Calculated properties

According to MACE-MPA-0 (machine-learned potential), a 2D slab of GaSe (isotropic in-plane strain of +1%) (remark: without LO-TO splitting) has a top zone-centre optical mode of 277 cm⁻¹.